Simulation summary

formula & system & theory & ΔS(298 K, 1 bar) relative to separated reactants [J/(mol K)] & overall charge on the first reactant's atoms by Hirshfeld (stockholder) partitioning [e] \\
\hline
reactant complex of the gas-phase reaction HfCpCl3 + Si(OH)(OSiH3)3 → Hf(OH)Cl3 + Si(OSiH3)3(cyclo[CHCHCHCHCH]) & singlet; second reactant: a molecular model of a lone silanol; surface modeled: silica & ωB97X-D3(BJ) & -228.7 & -0.06 \\